| Formula | Case | Theory | Shortest bond from adsorbate C to surface W [Å] |
|---|---|---|---|
| phenol adsorbed on bare W(110) | coverage 0.88 per nm², intact | vdW-DF2 | 2.36 |